DFT results

1. Sc3As2 (R-3m): HSE12s calculated band gap 0.00 eV
2. BaPdSi3 (I4mm): DFT (PBEsol) density of states within about 0.2 eV of the Fermi level 0.361 states/eV per atom, Drude plasma energy (mean over directions) 4.901 eV, Drude plasma energy (in the basal plane) 5.380 eV, Drude plasma energy (along c) 3.762 eV, resistivity times mean free path, ρλ (mean over directions) 15.45 10⁻¹⁶ Ω m², resistivity times mean free path, ρλ (in the basal plane) 13.23 10⁻¹⁶ Ω m²